gas-phase addition of CH3OH to copper mono(acetylacetonate) producing CuH(CH3O)(acac), acac: acetylacetonate
functional: ωB97X-D3(BJ)
Hirshfeld charge of Cu in the first reactant: 0.41 e
O–H interatomic distance for the bond undergoing reaction in the second reactant: 0.96 Å
MBO of the reacting O–H bond in reactant 2: 0.98
q(O) (Hirshfeld, second reactant): -0.26 e